Simulation summary

- (100)-oriented AlGeNaO4 surface in #82: r²SCAN surface energy per unit area 1.28 J/m²
- SnV2I6 in P-31m: r2SCAN+rVV10, Reuss's bound at 300 K r2SCAN-calculated K_Reuss at 300 K 13.6 GPa